Crystal; Space group; Theory; Result
CaCuO2; P4/mmm; DFT (PBE); "c13 25.90 GPa; c33 175.9 GPa; c44 32.37 GPa; ν_VRH 0.277; polycrystalline longitudinal sound velocity 6.604 km/s; shear sound speed (polycrystalline) 3.667 km/s"
In2AlP2As; P3m1, No. 156; PBE+D4; "c13 37.17 GPa; c33 129.1 GPa; c44 29.52 GPa; ν_VRH 0.285; Vickers hardness HV from an empirical formula 5.128 GPa; polycrystalline longitudinal sound velocity 5.066 km/s"
Tl3ClBr2; P-6m2, No. 187; DFT (PBE); "c13 13.70 GPa; c33 30.85 GPa; c44 8.11 GPa; ν_VRH 0.352; polycrystalline longitudinal sound velocity 1.991 km/s; shear sound speed (polycrystalline) 0.951 km/s"
HfWN2; P-6m2; DFT (PBE); "c13 190.3 GPa; c33 416.2 GPa; c44 144.9 GPa; ν_VRH 0.277; polycrystalline longitudinal sound velocity 5.795 km/s; shear sound speed (polycrystalline) 3.220 km/s"
Al2TeSe; R3m, No. 160; PBE+D3(BJ); "c13 10.77 GPa; c33 33.60 GPa; c44 9.31 GPa; ν_VRH 0.247"
molybdenum aluminum nitride MoAlN2; P3m1, No. 156; DFT (PBE); "c13 164.6 GPa; c33 478.3 GPa; c44 62.86 GPa; direction-averaged ωp 3.498 eV; intraband plasma frequency ωp (E ∥ ab) 3.496 eV; intraband plasma frequency ωp (E ∥ c) 3.502 eV"
scandium indium gallium oxide Sc2InGaO6; P-3m1, No. 164; DFT (PBE); "c13 75.56 GPa; c33 245.9 GPa; c44 61.17 GPa; ν_VRH 0.377; polycrystalline longitudinal sound velocity 6.533 km/s; shear sound speed (polycrystalline) 2.900 km/s"
tin silicide SnSi13; R3, No. 146; DFT (r2SCAN); "c13 40.51 GPa; c33 193.5 GPa; c44 58.18 GPa; ν_VRH 0.216; Vickers hardness HV from an empirical formula 9.656 GPa; polycrystalline longitudinal sound velocity 8.039 km/s"